cubic SrHfO3 (Pm-3m), at 12 GPa by SevenNet-l3i5 (machine-learned potential) → bulk modulus 214 GPa